Q: What does r2SCAN+rVV10 give for rock salt GaN with P on 4.17% of the anion sites (stress-free, Ga48P2N46 cell)?
A: The effective coordination number around Ga is 4.5, the average length of bonds to Ga is 2.037 angstrom, the effective coordination number around N is 4.5, the average length of bonds to N is 2.033 angstrom, the effective coordination number around P is 5.1 and the average length of bonds to P is 2.426 angstrom.